Formula  Symmetry  System  Method  Result
gallium (Ga)  I4̄3d  +1% (111) biaxial strain  DFT-PBE  DOS within ~0.2 eV of E_F 0.422 states/eV per atom; energy relative to the unstrained structure -0.235 meV/atom; average of the two in-plane principal stresses (tension taken as positive) 0.081 GPa
ReMoS₄  P6̄m2  -  DFT-r2SCAN  DOS within ~0.2 eV of E_F 0.633 states/eV per atom